Relaxed structures from a DFT study of the fcc Cu(111) / 15.1 O atoms per nm² / fcc Cu(111) junction

They can include metastable forms and reference structures, such as a clean host or a free molecule. Learned potentials proposed many of the starting structures, and made any amorphous part.

One of the parted halves (Cu64O4), relaxed in r2SCAN with the first 24 atoms held:
68
Lattice="8.7589 0 0 -4.3794 7.5854 0 0 0 33" pbc="T T F"
Cu 2.92 0 6.5
Cu 7.299 0 6.5
Cu 0.73 1.264 6.5
Cu 5.109 1.264 6.5
Cu -1.46 2.528 6.5
Cu 2.92 2.528 6.5
Cu 0.73 3.793 6.5
Cu 5.109 3.793 6.5
Cu -1.46 5.057 6.5
Cu 2.92 5.057 6.5
Cu -3.65 6.321 6.5
Cu 0.73 6.321 6.5
Cu 1.46 0 8.564
Cu 5.839 0 8.564
Cu -0.73 1.264 8.564
Cu 3.65 1.264 8.564
Cu 1.46 2.528 8.564
Cu 5.839 2.528 8.564
Cu -0.73 3.793 8.564
Cu 3.65 3.793 8.564
Cu -2.92 5.057 8.564
Cu 1.46 5.057 8.564
Cu -0.73 6.321 8.564
Cu 3.65 6.321 8.564
Cu 0.008 0.005 10.617
Cu 2.205 1.273 10.622
Cu 6.573 1.259 10.605
Cu 0.015 2.533 10.609
Cu 4.385 2.529 10.641
Cu -2.19 3.796 10.607
Cu 0.007 5.051 10.618
Cu 4.378 5.06 10.641
Cu -2.183 6.329 10.62
Cu 2.198 6.313 10.61
Cu 0.009 7.577 10.623
Cu 2.211 3.786 10.651
Cu -1.447 2.52 12.625
Cu 2.944 0.027 12.698
Cu 0.752 1.27 12.671
Cu 5.12 1.251 12.677
Cu 0.755 3.796 12.688
Cu 5.123 3.819 12.695
Cu -1.474 5.064 12.665
Cu 2.906 5.068 12.748
Cu -3.638 6.332 12.679
Cu 0.756 6.296 12.673
Cu 2.938 7.57 12.668
Cu 2.95 2.497 12.757
Cu -0.766 3.799 14.641
Cu -0.712 6.299 14.633
Cu 1.53 0.038 14.724
Cu -0.751 1.314 14.666
Cu 1.454 2.509 14.748
Cu 5.853 2.579 14.663
Cu 3.66 3.769 14.717
Cu 1.518 7.574 14.67
Cu -2.908 5.061 14.841
Cu 3.644 6.307 14.789
Cu 3.71 1.273 14.927
Cu 1.473 5 14.881
O -3.629 6.426 16.09
O 4.559 0.825 16.653
Cu 0.5 6.621 16.722
Cu 0.026 0.375 16.761
Cu 6.281 1.41 16.828
O 1.031 4.9 16.782
Cu 0.079 3.372 16.876
O -0.799 1.866 17.395

One of the parted halves (Cu56O6), relaxed in r2SCAN with the first 24 atoms held:
62
Lattice="8.7589 0 0 -4.3794 7.5854 0 0 0 33" pbc="T T F"
Cu 2.937 0.003 24.063
Cu 7.316 0.003 24.063
Cu 0.747 1.267 24.063
Cu 5.127 1.267 24.063
Cu -1.442 2.531 24.063
Cu 2.937 2.531 24.063
Cu 0.747 3.796 24.063
Cu 5.127 3.796 24.063
Cu -1.442 5.06 24.063
Cu 2.937 5.06 24.063
Cu -3.632 6.324 24.063
Cu 0.747 6.324 24.063
Cu 1.477 0.003 26.128
Cu 5.857 0.003 26.128
Cu -0.713 1.267 26.128
Cu 3.667 1.267 26.128
Cu 1.477 2.531 26.128
Cu 5.857 2.531 26.128
Cu -0.712 3.796 26.128
Cu 3.667 3.796 26.128
Cu -2.902 5.06 26.128
Cu 1.477 5.06 26.128
Cu -0.713 6.324 26.128
Cu 3.667 6.324 26.128
O 2.189 2.532 16.791
O 4.003 5.686 16.792
O 4.904 3.068 16.878
Cu 3.258 4.016 16.987
Cu 0.796 3.274 17.604
Cu 2.663 6.518 17.607
Cu 5.013 1.506 17.72
Cu 6.311 3.752 17.721
Cu 2.411 1.071 17.798
Cu -3.376 6.226 17.795
O -0.713 4.204 17.936
Cu 0.119 5.826 17.923
O 1.105 7.362 17.947
O -1.787 6.929 18.383
Cu 1.469 2.503 19.927
Cu 5.847 2.525 19.944
Cu -0.723 3.78 19.912
Cu 3.638 3.8 19.921
Cu 1.499 5.026 19.928
Cu 3.663 6.319 19.927
Cu 1.459 7.585 19.918
Cu 1.425 0.007 19.991
Cu -0.723 1.252 19.961
Cu 3.669 1.341 19.998
Cu 5.784 5.002 19.997
Cu -0.771 6.332 20.113
Cu 0.004 0.004 22.005
Cu 4.395 0.016 22.027
Cu 2.196 1.265 22.014
Cu 6.567 1.256 21.988
Cu 0.001 2.536 21.984
Cu 4.392 2.546 22.013
Cu -2.167 3.791 21.997
Cu 2.193 3.788 21.989
Cu 0.013 5.051 22.003
Cu 4.37 5.061 22.009
Cu 2.189 6.326 21.984
Cu -2.207 6.314 22.051

One of the parted halves (Cu63O4), relaxed in r2SCAN with the first 24 atoms held:
67
Lattice="8.7589 0 0 -4.3794 7.5854 0 0 0 33" pbc="T T F"
Cu 2.92 0 6.5
Cu 7.299 0 6.5
Cu 0.73 1.264 6.5
Cu 5.109 1.264 6.5
Cu -1.46 2.528 6.5
Cu 2.92 2.528 6.5
Cu 0.73 3.793 6.5
Cu 5.109 3.793 6.5
Cu -1.46 5.057 6.5
Cu 2.92 5.057 6.5
Cu -3.65 6.321 6.5
Cu 0.73 6.321 6.5
Cu 1.46 0 8.564
Cu 5.839 0 8.564
Cu -0.73 1.264 8.564
Cu 3.65 1.264 8.564
Cu 1.46 2.528 8.564
Cu 5.839 2.528 8.564
Cu -0.73 3.793 8.564
Cu 3.65 3.793 8.564
Cu -2.92 5.057 8.564
Cu 1.46 5.057 8.564
Cu -0.73 6.321 8.564
Cu 3.65 6.321 8.564
Cu 0.005 0.008 10.629
Cu 2.198 1.268 10.623
Cu 6.583 1.259 10.634
Cu 0.007 2.53 10.634
Cu 4.382 2.523 10.619
Cu -2.187 3.794 10.603
Cu 2.204 3.794 10.627
Cu 0.011 5.059 10.618
Cu 4.384 5.055 10.626
Cu -2.182 6.323 10.606
Cu 2.203 6.32 10.622
Cu 0.012 7.58 10.618
Cu -3.633 6.323 12.65
Cu 0.76 1.274 12.693
Cu 5.12 1.254 12.661
Cu -1.466 2.549 12.686
Cu 2.924 2.544 12.726
Cu 0.752 3.801 12.668
Cu 5.11 3.766 12.666
Cu -1.433 5.056 12.655
Cu 2.937 5.059 12.714
Cu 0.764 6.322 12.7
Cu -1.441 7.581 12.667
Cu 2.929 7.566 12.717
Cu -2.849 4.998 14.614
Cu 1.488 0.004 14.719
Cu -0.692 1.248 14.668
Cu 3.607 1.304 14.71
Cu -0.741 3.739 14.734
Cu -0.746 6.322 14.708
Cu 1.474 2.507 14.809
Cu 5.877 2.502 14.763
Cu 3.675 3.809 14.795
Cu 1.472 5.089 14.768
Cu 3.654 6.397 14.791
Cu 1.482 7.569 14.806
O 4.454 5.148 16.013
O 5.06 1.292 16.059
O 0.748 3.809 16.069
Cu 3.996 0.037 16.841
Cu -2.839 5.91 16.828
Cu -0.297 5.067 16.866
O -1.314 6.334 17.712

One of the parted halves (Cu57O6), relaxed in r2SCAN with the first 24 atoms held:
63
Lattice="8.7589 0 0 -4.3794 7.5854 0 0 0 33" pbc="T T F"
Cu 2.937 0.003 24.063
Cu 7.316 0.003 24.063
Cu 0.747 1.267 24.063
Cu 5.127 1.267 24.063
Cu -1.442 2.531 24.063
Cu 2.937 2.531 24.063
Cu 0.747 3.796 24.063
Cu 5.127 3.796 24.063
Cu -1.442 5.06 24.063
Cu 2.937 5.06 24.063
Cu -3.632 6.324 24.063
Cu 0.747 6.324 24.063
Cu 1.477 0.003 26.128
Cu 5.857 0.003 26.128
Cu -0.713 1.267 26.128
Cu 3.667 1.267 26.128
Cu 1.477 2.531 26.128
Cu 5.857 2.531 26.128
Cu -0.712 3.796 26.128
Cu 3.667 3.796 26.128
Cu -2.902 5.06 26.128
Cu 1.477 5.06 26.128
Cu -0.713 6.324 26.128
Cu 3.667 6.324 26.128
O -0.851 2.474 16.816
O 4.75 4.301 16.819
Cu 6.427 3.557 16.908
O 4.886 0.884 17.011
Cu 0.243 3.774 17.533
Cu 5.323 5.902 17.534
Cu 3.215 0.474 17.612
Cu 0.295 1.308 17.626
Cu 3.165 4.705 17.627
Cu 0.984 6.816 17.613
O 1.502 0.001 17.943
O 1.429 5.094 17.94
Cu 6.613 1.333 18.016
Cu 4.411 2.606 18.014
O -1.462 5.052 18.782
Cu 1.452 0.018 19.94
Cu 1.449 2.532 19.901
Cu 1.474 5.063 19.936
Cu 3.656 6.314 19.895
Cu -0.679 6.414 19.889
Cu 5.87 0.027 19.982
Cu 8.031 1.25 19.993
Cu 3.653 1.308 19.983
Cu 5.829 2.517 20.038
Cu -0.723 3.721 19.968
Cu 3.632 3.792 19.994
Cu 5.774 5.029 19.963
Cu 2.182 1.263 21.995
Cu 6.586 1.262 22.04
Cu 0.01 2.534 22.001
Cu 4.374 2.539 22.041
Cu -2.18 3.803 22.035
Cu 2.17 3.795 22
Cu 0.01 5.072 21.99
Cu 4.387 5.064 22
Cu -2.177 6.332 21.99
Cu 2.199 6.31 21.991
Cu -4.362 7.567 22
Cu 0.001 7.581 21.998

One of the parted halves (Cu66O5), relaxed in r2SCAN with the first 24 atoms held:
71
Lattice="8.7589 0 0 -4.3794 7.5854 0 0 0 33" pbc="T T F"
Cu 2.92 0 6.5
Cu 7.299 0 6.5
Cu 0.73 1.264 6.5
Cu 5.109 1.264 6.5
Cu -1.46 2.528 6.5
Cu 2.92 2.528 6.5
Cu 0.73 3.793 6.5
Cu 5.109 3.793 6.5
Cu -1.46 5.057 6.5
Cu 2.92 5.057 6.5
Cu -3.65 6.321 6.5
Cu 0.73 6.321 6.5
Cu 1.46 0 8.564
Cu 5.839 0 8.564
Cu -0.73 1.264 8.564
Cu 3.65 1.264 8.564
Cu 1.46 2.528 8.564
Cu 5.839 2.528 8.564
Cu -0.73 3.793 8.564
Cu 3.65 3.793 8.564
Cu -2.92 5.057 8.564
Cu 1.46 5.057 8.564
Cu -0.73 6.321 8.564
Cu 3.65 6.321 8.564
Cu 4.383 0.008 10.621
Cu 2.191 1.268 10.622
Cu 6.578 1.255 10.621
Cu 0.012 2.521 10.62
Cu 4.395 2.532 10.615
Cu -2.176 3.784 10.62
Cu 2.203 3.799 10.611
Cu 0.006 5.057 10.602
Cu 4.396 5.064 10.634
Cu -2.191 6.324 10.63
Cu 2.202 6.328 10.623
Cu -4.371 7.572 10.648
Cu 0.749 3.805 12.641
Cu 2.923 0.023 12.675
Cu 7.314 0.007 12.716
Cu 0.736 1.238 12.712
Cu 5.108 1.266 12.7
Cu -1.441 2.501 12.678
Cu 2.954 2.525 12.666
Cu 5.141 3.806 12.686
Cu -1.459 5.048 12.669
Cu 2.93 5.081 12.667
Cu 0.735 6.326 12.659
Cu -3.613 6.305 12.795
Cu 1.476 2.59 14.63
Cu -0.684 3.789 14.649
Cu -0.746 6.269 14.638
Cu 5.873 0.005 14.732
Cu 5.837 2.5 14.698
Cu 3.62 3.842 14.656
Cu 1.457 5.084 14.73
Cu 1.477 0.01 14.844
Cu -0.675 1.264 14.822
Cu 3.679 1.33 14.845
Cu 3.649 6.326 14.774
Cu 5.833 5.016 14.895
O -1.35 7.516 16.076
O 6.073 4.237 16.685
Cu -1.558 2.846 16.774
Cu 4.487 3.367 16.849
Cu 0.205 6.887 16.789
O -0.452 1.394 16.937
Cu 1.279 1.999 16.943
Cu 2.848 7.497 16.965
Cu 2.209 4.577 17.119
O 2.817 2.862 17.348
O 1.695 6.249 17.577

One of the parted halves (Cu54O5), relaxed in r2SCAN with the first 24 atoms held:
59
Lattice="8.7589 0 0 -4.3794 7.5854 0 0 0 33" pbc="T T F"
Cu 2.937 0.003 24.063
Cu 7.316 0.003 24.063
Cu 0.747 1.267 24.063
Cu 5.127 1.267 24.063
Cu -1.442 2.531 24.063
Cu 2.937 2.531 24.063
Cu 0.747 3.796 24.063
Cu 5.127 3.796 24.063
Cu -1.442 5.06 24.063
Cu 2.937 5.06 24.063
Cu -3.632 6.324 24.063
Cu 0.747 6.324 24.063
Cu 1.477 0.003 26.128
Cu 5.857 0.003 26.128
Cu -0.713 1.267 26.128
Cu 3.667 1.267 26.128
Cu 1.477 2.531 26.128
Cu 5.857 2.531 26.128
Cu -0.712 3.796 26.128
Cu 3.667 3.796 26.128
Cu -2.902 5.06 26.128
Cu 1.477 5.06 26.128
Cu -0.713 6.324 26.128
Cu 3.667 6.324 26.128
O 8.024 1.262 16.957
O -0.734 6.327 16.957
Cu 3.094 0.253 17.785
Cu 0.85 1.544 17.782
Cu 6.992 2.499 17.782
Cu -1.766 5.091 17.781
Cu 0.852 6.044 17.782
Cu 3.094 7.336 17.785
O 2.556 1.915 18.379
O 5.82 3.796 18.374
O 2.558 5.674 18.379
Cu 5.812 0.046 19.922
Cu -0.731 1.267 19.908
Cu -0.682 3.795 19.918
Cu -0.731 6.324 19.908
Cu -2.947 7.545 19.923
Cu 3.654 1.266 20.001
Cu 1.454 2.535 20.001
Cu 5.837 2.526 20
Cu 3.651 3.796 19.978
Cu -2.922 5.065 20
Cu 1.454 5.056 20.001
Cu 3.654 6.325 20.002
Cu 0.006 0.007 21.989
Cu 2.188 1.255 22.031
Cu 6.575 1.265 21.989
Cu 0.001 2.532 21.987
Cu 4.383 2.534 22.014
Cu -2.171 3.796 22.029
Cu 2.197 3.795 22.014
Cu 0.001 5.059 21.988
Cu 4.383 5.057 22.014
Cu -2.184 6.326 21.989
Cu 2.188 6.336 22.031
Cu 0.006 7.584 21.989

One of the parted halves (Cu66O4), relaxed in r2SCAN with the first 24 atoms held:
70
Lattice="8.7589 0 0 -4.3794 7.5854 0 0 0 33" pbc="T T F"
Cu 2.92 0 6.5
Cu 7.299 0 6.5
Cu 0.73 1.264 6.5
Cu 5.109 1.264 6.5
Cu -1.46 2.528 6.5
Cu 2.92 2.528 6.5
Cu 0.73 3.793 6.5
Cu 5.109 3.793 6.5
Cu -1.46 5.057 6.5
Cu 2.92 5.057 6.5
Cu -3.65 6.321 6.5
Cu 0.73 6.321 6.5
Cu 1.46 0 8.564
Cu 5.839 0 8.564
Cu -0.73 1.264 8.564
Cu 3.65 1.264 8.564
Cu 1.46 2.528 8.564
Cu 5.839 2.528 8.564
Cu -0.73 3.793 8.564
Cu 3.65 3.793 8.564
Cu -2.92 5.057 8.564
Cu 1.46 5.057 8.564
Cu -0.73 6.321 8.564
Cu 3.65 6.321 8.564
Cu 2.187 1.248 10.618
Cu 6.572 1.269 10.633
Cu 0.005 2.522 10.621
Cu 4.393 2.522 10.613
Cu -2.166 3.794 10.612
Cu 2.194 3.792 10.599
Cu 0.006 5.066 10.625
Cu 4.396 5.062 10.614
Cu -2.182 6.32 10.644
Cu 2.186 6.335 10.608
Cu 4.375 7.576 10.633
Cu 4.37 0.01 10.653
Cu 2.929 2.504 12.62
Cu 5.15 3.793 12.635
Cu 2.934 5.072 12.614
Cu 0.726 1.239 12.686
Cu 5.13 1.263 12.73
Cu -1.436 2.547 12.707
Cu 0.736 3.796 12.663
Cu -1.442 5.05 12.707
Cu -3.63 6.334 12.733
Cu 0.742 6.342 12.694
Cu 2.909 7.581 12.718
Cu 2.884 0.006 12.756
Cu 1.503 2.528 14.644
Cu 3.637 3.745 14.56
Cu 8.011 1.284 14.691
Cu 5.856 2.558 14.748
Cu 1.532 5.042 14.666
Cu -0.746 6.347 14.711
Cu 3.657 6.253 14.738
Cu 3.666 1.28 14.755
Cu -0.67 3.841 14.808
Cu -2.901 5.054 14.762
Cu 1.439 7.573 14.851
Cu 1.455 0.019 14.99
Cu 4.217 4.712 16.576
O 0.601 0.542 16.725
Cu 0.254 2.328 16.781
Cu 0.53 5.73 16.807
Cu 3.243 7.553 16.815
Cu 5.206 1.554 16.981
Cu -2.112 3.779 17.014
O -0.287 4.088 16.973
O 1.395 7.354 16.974
O 4.965 3.284 17.527

One of the parted halves (Cu54O6), relaxed in r2SCAN with the first 24 atoms held:
60
Lattice="8.7589 0 0 -4.3794 7.5854 0 0 0 33" pbc="T T F"
Cu 2.937 0.003 24.063
Cu 7.316 0.003 24.063
Cu 0.747 1.267 24.063
Cu 5.127 1.267 24.063
Cu -1.442 2.531 24.063
Cu 2.937 2.531 24.063
Cu 0.747 3.796 24.063
Cu 5.127 3.796 24.063
Cu -1.442 5.06 24.063
Cu 2.937 5.06 24.063
Cu -3.632 6.324 24.063
Cu 0.747 6.324 24.063
Cu 1.477 0.003 26.128
Cu 5.857 0.003 26.128
Cu -0.713 1.267 26.128
Cu 3.667 1.267 26.128
Cu 1.477 2.531 26.128
Cu 5.857 2.531 26.128
Cu -0.712 3.796 26.128
Cu 3.667 3.796 26.128
Cu -2.902 5.06 26.128
Cu 1.477 5.06 26.128
Cu -0.713 6.324 26.128
Cu 3.667 6.324 26.128
O 0.093 1.616 17.195
O 0.093 5.975 17.196
Cu 4.176 0.078 17.751
Cu 1.839 1.682 17.775
Cu 1.839 5.908 17.774
Cu 4.178 7.513 17.752
Cu -1.315 2.559 17.873
Cu -1.315 5.031 17.873
O 3.696 1.813 18.031
O 3.697 5.778 18.033
O 6.025 3.794 18.226
Cu 3.996 3.795 18.256
O 2.128 3.795 18.784
Cu 1.473 0.021 19.885
Cu 3.678 1.299 19.946
Cu 3.678 6.292 19.946
Cu 1.473 7.57 19.885
Cu -0.719 1.249 19.967
Cu 1.456 2.537 20.049
Cu 5.878 2.524 19.95
Cu -0.692 3.795 20.05
Cu -2.881 5.067 19.95
Cu 1.456 5.054 20.048
Cu -0.718 6.341 19.967
Cu 4.385 0.023 21.983
Cu 2.208 1.251 22.004
Cu 6.559 1.273 21.976
Cu 0.012 2.51 22.04
Cu 4.385 2.546 21.982
Cu 6.562 3.795 22.025
Cu 4.385 5.045 21.982
Cu 0.012 5.08 22.04
Cu -2.2 6.318 21.976
Cu 2.208 6.339 22.004
Cu 4.385 7.568 21.983
Cu 2.216 3.795 22.058

One of the parted halves (Cu62O4), relaxed in r2SCAN with the first 24 atoms held:
66
Lattice="8.7589 0 0 -4.3794 7.5854 0 0 0 33" pbc="T T F"
Cu 2.92 0 6.5
Cu 7.299 0 6.5
Cu 0.73 1.264 6.5
Cu 5.109 1.264 6.5
Cu -1.46 2.528 6.5
Cu 2.92 2.528 6.5
Cu 0.73 3.793 6.5
Cu 5.109 3.793 6.5
Cu -1.46 5.057 6.5
Cu 2.92 5.057 6.5
Cu -3.65 6.321 6.5
Cu 0.73 6.321 6.5
Cu 1.46 0 8.564
Cu 5.839 0 8.564
Cu -0.73 1.264 8.564
Cu 3.65 1.264 8.564
Cu 1.46 2.528 8.564
Cu 5.839 2.528 8.564
Cu -0.73 3.793 8.564
Cu 3.65 3.793 8.564
Cu -2.92 5.057 8.564
Cu 1.46 5.057 8.564
Cu -0.73 6.321 8.564
Cu 3.65 6.321 8.564
Cu 2.197 1.266 10.612
Cu 6.588 1.265 10.595
Cu 0.013 2.536 10.639
Cu 4.385 2.538 10.599
Cu -2.179 3.786 10.645
Cu 2.181 3.804 10.627
Cu 0.004 5.054 10.632
Cu 4.386 5.063 10.635
Cu -2.186 6.311 10.636
Cu 2.206 6.317 10.623
Cu -4.351 7.573 10.621
Cu 0.004 7.581 10.59
Cu 7.358 0.013 12.649
Cu 5.134 1.288 12.604
Cu 2.926 2.543 12.648
Cu 0.751 6.331 12.647
Cu 0.76 1.264 12.663
Cu 7.302 2.496 12.722
Cu 5.127 3.775 12.676
Cu -1.448 5.039 12.709
Cu 2.933 5.062 12.71
Cu -1.446 7.582 12.658
Cu 0.73 3.806 12.758
Cu -3.631 6.294 12.767
Cu 5.919 0.152 14.549
Cu 3.74 1.287 14.621
Cu -0.641 1.259 14.744
Cu 3.677 3.755 14.69
Cu -0.695 6.369 14.681
Cu 1.503 2.573 14.752
Cu -0.751 3.781 14.79
Cu 1.405 5.025 14.804
Cu 5.798 5.037 14.804
Cu 3.652 6.295 14.825
Cu -2.878 7.514 14.766
O 6.485 3.665 15.873
O 2.068 6.367 15.998
O 0.836 1.257 16.068
Cu 5.24 2.462 16.37
Cu 2.542 1.262 16.728
Cu 0.799 7.464 16.754
O 4.225 1.292 17.382

One of the parted halves (Cu58O6), relaxed in r2SCAN with the first 24 atoms held:
64
Lattice="8.7589 0 0 -4.3794 7.5854 0 0 0 33" pbc="T T F"
Cu 2.937 0.003 24.063
Cu 7.316 0.003 24.063
Cu 0.747 1.267 24.063
Cu 5.127 1.267 24.063
Cu -1.442 2.531 24.063
Cu 2.937 2.531 24.063
Cu 0.747 3.796 24.063
Cu 5.127 3.796 24.063
Cu -1.442 5.06 24.063
Cu 2.937 5.06 24.063
Cu -3.632 6.324 24.063
Cu 0.747 6.324 24.063
Cu 1.477 0.003 26.128
Cu 5.857 0.003 26.128
Cu -0.713 1.267 26.128
Cu 3.667 1.267 26.128
Cu 1.477 2.531 26.128
Cu 5.857 2.531 26.128
Cu -0.712 3.796 26.128
Cu 3.667 3.796 26.128
Cu -2.902 5.06 26.128
Cu 1.477 5.06 26.128
Cu -0.713 6.324 26.128
Cu 3.667 6.324 26.128
O 4.251 0.09 16.548
O 1.59 4.512 16.703
Cu 0.706 6.086 16.661
O 5.227 3.794 16.798
Cu -1.716 7.459 17.431
Cu 6.635 2.907 17.525
Cu 0.517 3.308 17.545
Cu 5.209 5.453 17.52
Cu 3.912 2.916 17.695
Cu 5.3 0.81 17.919
O -3.479 7.217 17.945
Cu 7.674 0.001 17.955
O -0.649 1.941 17.991
Cu -1.108 5.138 17.999
Cu 2.722 5.216 18.017
O 2.525 1.948 18.383
Cu 3.659 1.226 19.876
Cu 5.783 2.486 19.893
Cu 1.475 2.559 19.925
Cu -2.869 5.003 19.94
Cu -2.973 7.528 19.874
Cu -0.744 1.339 19.976
Cu -0.718 3.813 19.982
Cu 3.668 3.858 19.98
Cu 1.398 5.056 20.009
Cu 3.633 6.279 20.022
Cu -0.72 6.369 19.995
Cu 1.527 7.532 20.013
Cu 0.007 0.018 21.987
Cu 4.389 0.026 21.999
Cu 2.189 1.246 21.956
Cu 6.589 1.276 22.014
Cu 0.031 2.537 21.997
Cu 4.379 2.52 21.99
Cu 2.196 3.782 22.017
Cu 6.564 3.772 21.996
Cu -0.011 5.072 22.033
Cu 4.404 5.05 22.026
Cu -2.206 6.338 21.995
Cu 2.196 6.309 22.056

One of the parted halves (Cu62O5), relaxed in r2SCAN with the first 24 atoms held:
67
Lattice="8.7589 0 0 -4.3794 7.5854 0 0 0 33" pbc="T T F"
Cu 2.92 0 6.5
Cu 7.299 0 6.5
Cu 0.73 1.264 6.5
Cu 5.109 1.264 6.5
Cu -1.46 2.528 6.5
Cu 2.92 2.528 6.5
Cu 0.73 3.793 6.5
Cu 5.109 3.793 6.5
Cu -1.46 5.057 6.5
Cu 2.92 5.057 6.5
Cu -3.65 6.321 6.5
Cu 0.73 6.321 6.5
Cu 1.46 0 8.564
Cu 5.839 0 8.564
Cu -0.73 1.264 8.564
Cu 3.65 1.264 8.564
Cu 1.46 2.528 8.564
Cu 5.839 2.528 8.564
Cu -0.73 3.793 8.564
Cu 3.65 3.793 8.564
Cu -2.92 5.057 8.564
Cu 1.46 5.057 8.564
Cu -0.73 6.321 8.564
Cu 3.65 6.321 8.564
Cu 0.02 0.003 10.603
Cu 2.208 1.258 10.617
Cu 6.586 1.269 10.601
Cu 0.01 2.54 10.646
Cu 4.385 2.526 10.6
Cu -2.171 3.789 10.631
Cu 4.377 5.06 10.61
Cu -2.184 6.317 10.609
Cu 2.21 6.314 10.633
Cu 0.016 7.58 10.599
Cu 2.18 3.794 10.654
Cu 0.018 5.055 10.655
Cu 0.773 1.281 12.644
Cu 5.145 1.28 12.64
Cu 5.135 3.791 12.614
Cu 7.349 0.02 12.653
Cu 2.956 2.535 12.674
Cu 7.282 2.504 12.739
Cu 2.931 5.03 12.738
Cu -1.462 5.058 12.68
Cu -3.654 6.33 12.672
Cu 0.772 6.335 12.681
Cu -1.42 7.561 12.659
Cu 0.711 3.805 12.762
Cu 5.929 0.129 14.617
Cu -0.618 1.202 14.727
Cu 3.768 1.19 14.665
Cu 3.866 3.68 14.716
Cu -2.965 5.18 14.67
Cu -0.683 6.325 14.733
Cu 3.636 6.284 14.747
Cu -2.85 7.526 14.694
Cu 1.752 2.45 14.822
O 0.326 3.772 14.798
Cu -1.419 3.504 15.277
Cu 1.38 5.111 15.409
O 5.595 3.677 15.867
O 0.808 1.135 16.058
O 2.304 6.49 16.153
Cu 4.82 2.251 16.678
Cu 2.463 0.955 16.819
Cu 0.833 7.329 16.877
O 4.064 0.903 17.662

One of the parted halves (Cu58O5), relaxed in r2SCAN with the first 24 atoms held:
63
Lattice="8.7589 0 0 -4.3794 7.5854 0 0 0 33" pbc="T T F"
Cu 2.937 0.003 24.063
Cu 7.316 0.003 24.063
Cu 0.747 1.267 24.063
Cu 5.127 1.267 24.063
Cu -1.442 2.531 24.063
Cu 2.937 2.531 24.063
Cu 0.747 3.796 24.063
Cu 5.127 3.796 24.063
Cu -1.442 5.06 24.063
Cu 2.937 5.06 24.063
Cu -3.632 6.324 24.063
Cu 0.747 6.324 24.063
Cu 1.477 0.003 26.128
Cu 5.857 0.003 26.128
Cu -0.713 1.267 26.128
Cu 3.667 1.267 26.128
Cu 1.477 2.531 26.128
Cu 5.857 2.531 26.128
Cu -0.712 3.796 26.128
Cu 3.667 3.796 26.128
Cu -2.902 5.06 26.128
Cu 1.477 5.06 26.128
Cu -0.713 6.324 26.128
Cu 3.667 6.324 26.128
O -0.963 2.44 16.73
O 1.569 4.999 16.656
Cu 0.283 3.775 16.841
Cu 6.334 3.516 17.003
O 4.626 4.19 16.972
O 4.79 0.779 17.117
Cu 0.912 6.589 17.174
Cu 0.177 1.324 17.624
Cu 5.162 5.802 17.616
Cu 3.142 0.269 17.736
O -3.04 7.529 17.864
Cu 6.493 1.186 18.012
Cu 4.223 2.533 18.025
Cu 2.847 4.636 17.98
Cu -1.13 5.301 18.057
Cu 1.476 2.571 19.834
Cu 1.433 0.009 19.902
Cu -0.728 3.781 19.932
Cu -2.887 5.045 19.935
Cu 1.406 5.063 19.899
Cu 3.618 6.276 19.87
Cu 3.65 1.282 20.022
Cu 8.011 1.269 19.96
Cu 5.841 2.53 19.982
Cu 1.474 7.562 19.985
Cu 3.661 3.787 20.055
Cu -0.708 6.388 20.064
Cu 4.397 0.014 22.048
Cu 2.174 1.263 21.983
Cu 6.59 1.266 22.021
Cu 0.019 2.529 21.977
Cu 4.392 2.534 22.048
Cu -2.182 3.802 22.01
Cu 2.174 3.788 22.007
Cu 0.011 5.056 22.013
Cu 4.397 5.073 22.01
Cu -2.203 6.342 22.013
Cu 2.202 6.306 21.994
Cu 4.383 7.574 21.975

One of the parted halves (Cu58O6), relaxed in r2SCAN with the first 24 atoms held:
64
Lattice="8.7589 0 0 -4.3794 7.5854 0 0 0 33" pbc="T T F"
Cu 2.92 0 6.5
Cu 7.299 0 6.5
Cu 0.73 1.264 6.5
Cu 5.109 1.264 6.5
Cu -1.46 2.528 6.5
Cu 2.92 2.528 6.5
Cu 0.73 3.793 6.5
Cu 5.109 3.793 6.5
Cu -1.46 5.057 6.5
Cu 2.92 5.057 6.5
Cu -3.65 6.321 6.5
Cu 0.73 6.321 6.5
Cu 1.46 0 8.564
Cu 5.839 0 8.564
Cu -0.73 1.264 8.564
Cu 3.65 1.264 8.564
Cu 1.46 2.528 8.564
Cu 5.839 2.528 8.564
Cu -0.73 3.793 8.564
Cu 3.65 3.793 8.564
Cu -2.92 5.057 8.564
Cu 1.46 5.057 8.564
Cu -0.73 6.321 8.564
Cu 3.65 6.321 8.564
Cu 0.038 0.017 10.596
Cu 4.365 0.02 10.644
Cu -0.008 2.528 10.619
Cu 4.394 2.533 10.629
Cu -2.17 3.787 10.63
Cu 2.205 3.762 10.616
Cu 0.019 5.062 10.61
Cu 4.385 5.056 10.594
Cu -2.162 6.324 10.631
Cu 2.196 6.327 10.579
Cu 2.205 1.26 10.664
Cu 6.558 1.257 10.65
Cu 0.757 3.807 12.641
Cu 5.143 3.869 12.649
Cu 2.879 5.061 12.618
Cu 5.109 6.284 12.617
Cu 0.761 6.371 12.635
Cu 2.997 7.536 12.617
Cu 0.726 1.33 12.655
Cu 5.138 1.252 12.738
Cu 7.256 2.493 12.739
Cu 2.955 2.577 12.707
Cu -1.379 5.009 12.681
Cu -1.493 7.532 12.755
O 3.968 1.888 14.241
O 0.79 1.928 14.642
Cu 0.34 5.123 14.626
Cu 4.17 5.206 14.623
Cu 6.745 0.78 14.717
O -2.034 7.196 14.673
Cu -4.021 7.575 14.685
Cu 5.343 2.884 14.924
Cu -0.687 2.891 15.106
Cu 1.957 3.292 15.09
Cu -2.108 5.431 15.094
Cu -0.275 7.435 15.205
O -2.105 3.773 15.818
O 3.037 4.489 15.93
Cu 2.149 6.063 15.975
O 5.693 0.065 16.089
